First-principles data

monoclinic zirconium(IV) oxide (space group P21/c), Ta on the Zr site adjacent to Cl on the O site (Ta_{Zr}–Cl_{O})
functional: HSE06
binding energy (positive if bound) for Cl_{O}^{+1} + Ta_{Zr}^{+1} -> (Cl_{O}–Ta_{Zr})^{+2}: -0.24 eV
binding energy (positive if bound) for Cl_{O}^{+1} + Ta_{Zr}^{0} -> (Cl_{O}–Ta_{Zr})^{+1}: 0.22 eV
binding energy (positive if bound) for Cl_{O}^{0} + Ta_{Zr}^{0} -> (Cl_{O}–Ta_{Zr})^{0}: 0.54 eV
binding energy (positive if bound) for Cl_{O}^{-1} + Ta_{Zr}^{0} + e⁻ -> (Cl_{O}–Ta_{Zr})^{-2}: 0.82 eV

La-Mg-Bi compound LaMg3Bi3 (space group R-3), Bi vacancy defect (Vac_{Bi})
functional: r²SCAN+rVV10 with HSE06 band edges
0–0 transition energy for hole capture starting from charge state 0: 0.72 eV
lattice relaxation energy for hole capture by the 0 charge state: 0.25 eV
⟨ħω⟩ (h⁺ capture, initial q = 0): 16 meV
Huang–Rhys factor (lower bound) for hole capture in the 0 charge state: 15.2
classical barrier height E_b for nonradiative h⁺ capture at q = 0: 0.22 eV
emission peak energy for radiative hole capture in charge state 0: 0.47 eV